zinc-blende ZnSe in F-43m, Li on Zn's site next to Li on Zn's site, charge 0 by DFT-r2SCAN → Bader charge of Se (one atom 2.2 Å from the defect's centre) -0.53 e, Bader charge of Se (mean over 2 atoms 3.0 Å from the defect's centre) -0.93 e, Bader charge of Se (mean over 2 atoms 3.2 Å from the defect's centre) -0.94 e, Bader charge of Zn (mean over 2 atoms 3.3 Å from the defect's centre) 0.80 e, Bader charge of Se (one atom 3.8 Å from the defect's centre) -0.50 e, Bader charge of Se (one atom 4.3 Å from the defect's centre) -0.92 e
rhombohedral BaTiO3 in R3m, tin-for-titanium substitution by DFT-HSE06 (remark: this charge state isn't settled) → distance from the Sn atom to its nearest neighbour, O (charge +1) 2.04 Å, displacement of the Sn atom from the lattice site (charge +1) 0.13 Å, distance from the Sn atom to its nearest neighbour, O (charge 0) 2.04 Å, displacement of the Sn atom from the lattice site (charge 0) 0.14 Å
a-In-Zn-O (cation ratio In:Zn = 1:3), O atom (bonded to 4 Zn; 2.41 Å from the defect) at interstitial H (charge -1; as a hydroxyl; nearest metals Zn at 2.4 Å, Zn at 2.4 Å, Zn at 2.7 Å, Zn at 2.8 Å and Zn at 2.9 Å) by HSE06 on r²SCAN geometries (remark: such values missed their lab check; a learned potential made the glass; it may ionize in a larger cell; metals trap two of the electrons, and in HSE06 such forms are almost never as stable as charge +1; includes a lasting rearrangement of the glass) → quadrupole coupling C_Q of ¹⁷O -1.63 MHz
Ti_Al at the 180° domain wall parallel to (10-10) in hexagonal wurtzite AlN, IDB*-type inversion domain wall (zigzag), defect in the +1 charge state, areal defect density 1/185 Å⁻², flat-wall migration by HSE06 on r²SCAN+rVV10 geometries (remark: not checked against measurements) → barrier for the same area of wall without the defect 5.947 eV
O vacancy decorated with 2 H near the interface of Al2O3 on an Ga-terminated GaAs(001) substrate, 0.1 Å into the amorphous Al2O3 from interface 1, the upper cation-terminated (001) face of GaAs against Al2O3 by TASK (remark: one site in one model; shallow levels aren't counted; includes a wider rearrangement of the stack) → stable charge with the Fermi level at the VBM of GaAs 2 e, stable charge with the Fermi level at the CBM of GaAs -2 e
Ag in Fm-3m, Zr_Ag at the (111) CTB by r²SCAN (VASP) (remark: this method missed its lab check) → change in the fault energy per 1% of sites (estimated for a dilute random solution) 0.5 mJ/m²
reaction (Cp)* → cyclo[CCHCHCHCH]* + H* on Si-terminated MnP-type RhSi(011) (axes b < a < c) precovered with 12.6 Si per nm², surface cell area 1.58 nm² by harmonic transition-state theory on RPBE//rev-vdW-DF2 (remark: the surface itself rearranges; the barrier may be too high, as the path starts above the reactants' lowest state; the search may have missed a lower arrangement of the layer) → log10 of the forward rate constant in s⁻¹ (200 °C) 1.7, log10 of the forward rate constant in s⁻¹ (300 °C) 3.8, log10 of the forward rate constant in s⁻¹ (400 °C) 5.4, log10 of the backward rate constant in s⁻¹ (300 °C, per site at unit coverages) -0.8
bare InAs(110), band of the antisymmetric Mo-O stretch of O bonded to In and Mo (one mode per cell) at the reacting site after the step MoO2Cl2 → MoO2Cl* + Cl*, 1.6 nm² cell by r²SCAN+rVV10 (remark: not checked against measurements; the product may have lower forms) → infrared intensity (per cell, field normal to the surface) 0.0 km/mol
V_Si(H)_2 defect near the interface of a SiO2 overlayer on Si(001), model 2, located in Si, interface 1 at a distance of 2.7 Å by DFT-HSE06 (remark: one site in one model) → net spin moment (charge state 0) 0.00 μB
pristine (10-10)-oriented slab of wurtzite-phase ZnO, C atom (in C5H7O2; bonded to H and 2 C) of reacted acetylacetone (enol) (split into C5H7O2 (on Zn) and H (on O)), areal coverage of 0.75 per square nanometer by HSE06 ΔSCF on r²SCAN+rVV10 geometries (remark: not checked against measurements; other products may be lower) → core-level C 1s binding-energy shift (relative to C bonded to H and 2 C in gaseous Hacac) -0.71 eV
MoO2F2* dissociation to MoO2F* + F* on CO/Mo(110) with 10.7 CO species/nm², surface cell area 1.12 nm² by harmonic transition-state theory on r²SCAN+rVV10//rev-vdW-DF2 (remark: the same calculation in rev-vdW-DF2 missed its lab check on clean surfaces' barriers; the barrier may be too high, as the path starts above the reactants' lowest state; the layer rearranges into a higher form than its reference, and a lower one may exist; may be too fast, as any rise to the separated fragments isn't counted) → log10 of the forward rate constant in s⁻¹ (200 °C) -3.9, log10 of the forward rate constant in s⁻¹ (300 °C) -1.0, log10 of the forward rate constant in s⁻¹ (400 °C) 1.0
AB-type thermal ALD process for NiAl (A = Ni(Me-amd)2, B = Al(C2H5)3) on NiAl(100) with Al termination, doses: 10 Pa for 2 s then 100 Pa for 10 s, with 5 s purges, Me-amd: N,N'-dimethylacetamidinate by a mean-field microkinetic model on r²SCAN+rVV10//rev-vdW-DF2 (worse than guessing on published processes) (remark: this model missed its lab check; growth from the precursor alone may be false; the precursor already loosens a ligand as it lands; the model has no sink for the precursor's carbon, so any that stays limits growth; unlimited, CVD-like growth from an endless supply of gas, off the film's composition, with solid C favoured; the amount may depend on the film's assumed reach; the co-reactant alone keeps depositing its own metal; not yet steady) → net Al growth per cycle (200 °C) 81 atoms/nm², net Ni growth per cycle (200 °C) 23 atoms/nm²
polar orthorhombic (Pca21) HfO2 with Y on 12.5% of the cation sites and compensating vacancies on 3.12% of the O sites, (111)-oriented film at -2% biaxial strain, single Hf28Y4O62 special quasirandom structure by DFT (LDA) (remark: not checked against measurements) → theoretical band gap (counting any defect levels) 3.86 eV
atomic F on the Si-terminated hexagonal MoSi2(10-11) surface, lowest-energy site at a coverage of 1.4 F/nm² by RPBE on rescaled rev-vdW-DF2 geometries (remark: the same calculation in rev-vdW-DF2 missed its lab check on pure metals) → adsorption energy (F taken from gaseous HF minus ½ H2, negative if exothermic) -1.01 eV
monoclinic (P21/c) ZrO2 with Sc on 12.5% of the cation sites and compensating vacancies on 3.12% of the O sites, clamped to the polar phase's (001) plane at +2% biaxial strain, in its own lowest orientation, one quasi-random Zr28Sc4O62 cell by HSE06 on r²SCAN+rVV10 geometries (remark: not checked against measurements; the polar phase is strongly distorted) → highest filled level relative to the polar Pca21 film's (aligned at the anions) 0.12 eV, lowest empty level relative to the polar Pca21 film's (aligned at the anions) -0.10 eV
grain-boundary diffusion of Ga along the (10-12)[1-210] symmetric tilt boundary of hcp Ru by DFT-r2SCAN (remark: this method missed its lab check) → segregation energy from its most stable site in bulk Ru (negative if bound) -0.64 eV
a-In-Zn-O (cation ratio In:Zn = 1:5), O atom (neighbours Zn at 1.91 Å (which has 4 O), Zn at 1.92 Å (4 O), Zn at 2.12 Å (5 O), Zn at 2.14 Å (4 O); 2.78 Å from the defect) at an O vacancy with one H 2.1 Å away (charge 0; as H on metal; the missing O was bonded to 4 Zn; the metals nearest to the vacant site are Zn at 1.9 Å, Zn at 2.0 Å, Zn at 2.1 Å, Zn at 2.4 Å and Zn at 2.7 Å) by LAK on r²SCAN geometries (remark: a learned potential made the glass; it may ionize in a larger cell; this form is never the stable one in HSE06) → net s spin on the atom (in its PAW sphere) 0.007 electrons, net p spin on the atom (in its PAW sphere) 0.050 electrons
amorphous InGaZnO_x (In/Ga/Zn molar ratio 1/4/1), metal atom (of those within 4 Å) whose 1s level changes most at an O vacancy (charge +2) by DFT-r2SCAN (remark: such values missed their lab check, which had only other elements; a learned potential made the glass; some sites include a lasting rearrangement of the glass) → size of the quadrupole coupling C_Q of ¹¹⁵In (mean over 5 sites where that is In) 284 MHz, size of the quadrupole coupling C_Q of ¹¹⁵In (lowest of 5 sites where that is In) 171 MHz, size of the quadrupole coupling C_Q of ¹¹⁵In (highest of 5 sites where that is In) 348 MHz, scatter (1σ) of the size of the quadrupole coupling C_Q of ¹¹⁵In (over 5 sites where that is In) 69 MHz
H-terminated Ge(100)-(2×1) (one H per dimer atom), surface Ge atom (bonded to 3 Ge, and to Cl of the adsorbate; 0.1 Å below the adsorbate-free surface's top heavy atom) beside the adsorbed product of the step Ge-H* + BCl3 → Ge-Cl* + BHCl2, areal coverage of 0.78 per square nanometer by r²SCAN on r²SCAN+rVV10 geometries (remark: the product may have lower forms) → Bader charge of Ge (ground state) 0.45 e, Bader charge of Ge (with the core hole, counting its charge) 0.20 e
loss of one O atom from adsorbed CH3O to the surface, forming CH3* and O*, on Si-terminated Mo5Si3(110) by rev-vdW-DF2 (remark: this method missed its lab check) → activation barrier from the adsorbed reactant 1.32 eV
Cl adatom on CO-precovered, Si-terminated NiSi2(111) (7.8 CO per nm²), surface cell area 1.15 nm² by rev-vdW-DF2 (remark: the layer rearranges into a lower form than its reference; an adsorbed state may be short-lived; the layer has a lower arrangement that the search missed; the layer is metastable) → net Bader charge on the adsorbate -0.72 e, work function change on adsorption 0.03 eV, highest harmonic wavenumber of the adsorbate 296 cm-1
reaction CH3OH* → CH3* + OH* on Rh(211) precovered with 1.7 hfac per nm², 1.78 nm² cell, hfac: hexafluoroacetylacetonate by optB88-vdW//rev-vdW-DF2 (remark: the same calculation in rev-vdW-DF2 missed its lab check on clean surfaces' barriers; the layer has a lower arrangement that the search missed; the search may have missed a lower arrangement of the layer; the clean surface's cell may differ in width) → energy of the transition state less that on the clean surface, both relative to the gas -0.29 eV
parallel-stacked bilayer WS2 along the AbA BcB → AbA CaC sliding path, under +2% biaxial strain, stacking listed bottom to top, anions in uppercase by optB86b-vdW (remark: not checked against measurements) → peak interlayer shear stress 474 MPa
adsorbed zinc cluster of 6 atoms on clean TaC(100), lowest-lying isomer found, unreacted with the support by r²SCAN+rVV10 (remark: this method missed its lab check; a larger cell may hold a lower, longer shape) → binding energy per atom against isolated adatoms (positive if bound) 0.61 eV, energy to detach one atom as an isolated adatom 0.65 eV, energy per atom relative to the bulk metal 0.37 eV, binding energy per atom against free atoms (positive if bound) 1.31 eV, energy to split into adsorbed clusters of 4 and 2 atoms 0.64 eV, energy to split into adsorbed clusters of 3 and 3 atoms 0.75 eV